First-principles data

LuPd<sub>4</sub> (I4/m) by PET-OMat-S (machine-learned potential) => V/N 17 Å3/atom